{"compound": "B4P3Sb", "space_group": "Amm2", "system": "-0.75% uniaxial strain along [100]", "method": "r2SCAN", "E_strain [meV atom⁻¹]": 0.821, "applied uniaxial stress (σ > 0 for tension) [GPa]": -2.545}
{"compound": "KNa2ZnH5", "space_group": "#71", "system": "ε_biax = -1.5% in the (001) plane", "method": "r2SCAN", "longest K bond length in the first coordination shell [Å]": 2.847, "strain component in the direction normal to (001) [%]": 0.701}
{"compound": "Pb2NbO4", "space_group": "I4/mmm", "method": "SCAN+rVV10", "average volume per atom [Å³ per atom]": 15.0}
{"compound": "fluorite-type PtAl2", "space_group": "Fm-3m", "system": "+1.2% uniaxial strain along [111]", "method": "rVV10+SOC", "lowest optical phonon frequency at Γ (imaginary shown as negative) [cm⁻¹]": 221.0}
{"compound": "Be2Zn2Se3S", "space_group": "Cm", "method": "HSE06", "remark": "doubtful: it includes the strain energy of another functional's geometry", "alloy formation enthalpy from the Cm parent compounds BeZnSe2 and BeZnS2 [meV atom⁻¹]": 13.83}
{"compound": "FeRuPt2", "space_group": "P4/mmm", "method": "HSE06", "calculated E_gap [eV]": 0.00}
{"compound": "Cu2GaAlS4", "space_group": "I-42m", "method": "GW (G0W0 from r2SCAN)", "calculated E_gap [eV]": 1.83}
{"compound": "SrSbPO6", "space_group": "#149", "system": "at the lattice parameters of SrSbAsO6", "method": "PBEsol", "static ε_r": 11.2}
{"compound": "ScAlN2", "space_group": "P-4m2", "system": "at 6 GPa", "method": "vdW-DF2", "average volume per atom [Å³ per atom]": 12.7}
{"compound": "MgTe", "space_group": "#166", "method": "HSE06+D3", "lowest optical phonon frequency at Γ (imaginary shown as negative) [cm⁻¹]": 61.83}
{"compound": "Mg4NbVAs6", "space_group": "#8", "method": "PBEsol", "remark": "doubtful: it relaxed to a cell whose proportions differ from the given one's by over 8%", "lowest optical phonon frequency at Γ (imaginary shown as negative) [cm⁻¹]": 43.04}
{"compound": "TaWSi2", "space_group": "#38", "method": "PET-OMat-S (machine-learned potential)", "remark": "without LO-TO splitting", "maximum zone-center phonon frequency (no LO-TO splitting) [cm⁻¹]": 457}